Simulation summary

When CaAg<sub>2</sub>GeS<sub>4</sub> (I222, orthorhombic) is calculated with DFT-HSE06, the volume per atom is 22.3 Å³ per atom. When HfTiVSi<sub>2</sub>Ge (Pmmn, orthorhombic) is calculated with DFT-PBEsol, the volume per atom is 15.0 Å³ per atom. When Ti7NbMo2Ni2 (I4mm) is calculated with DFT-r2SCAN, the volume per atom is 15.4 Å³ per atom. We ran DFT-r2SCAN on Ca<sub>6</sub>Pt<sub>2</sub>Au (P-31m, trigonal) and found that its volume per atom is 32.5 Å³ per atom. When CuAl2-type In<sub>2</sub>Cu is calculated with vdW-DF, the volume per atom is 22.5 Å³ per atom. We ran PET-OMat-S (machine-learned potential) on CaCr<sub>2</sub>O<sub>6</sub> (C2/m, monoclinic) and found that its volume per atom is 15.2 Å³ per atom. When CaP<sub>2</sub> (P2<sub>1</sub>/m, monoclinic) is calculated with DFT-PBEsol, the volume per atom is 19.4 Å³ per atom. When SbAuF6 (Immm) is calculated with DFT-PBEsol, the volume per atom is 20.0 Å³ per atom. When TaIrZn<sub>2</sub> (F-43m, cubic) is calculated with DFT-PBEsol, the volume per atom is 14.6 Å³ per atom. When Ti2CoNiPt4Al4 (Cm) is calculated with EAM (force field), the volume per atom is 14.9 Å³ per atom. We ran DFT-PBEsol on GeC3 (P-4m2) and found that its volume per atom is 8.6 Å³ per atom. We ran vdW-DF2 on SrBaCaNSb (Pmmm, orthorhombic) and found that its volume per atom is 30.2 Å³ per atom. When Ta<sub>2</sub>RuCo<sub>3</sub>Ni<sub>2</sub> (Cmmm, orthorhombic) is calculated with r2SCAN+rVV10, the volume per atom is 12.3 Å³ per atom. We ran r2SCAN+SOC on Nb<sub>3</sub>V<sub>3</sub>IrAu (R3, rhombohedral) and found that its volume per atom is 15.6 Å³ per atom. We ran PET-OMAD-S (machine-learned potential) on Ba2In5Al2Ga (P-4m2) and found that its volume per atom is 26.6 Å³ per atom. We ran DFT-r2SCAN on MgNi<sub>2</sub>In<sub>4</sub> (R-3m, rhombohedral) and found that its volume per atom is 20.7 Å³ per atom.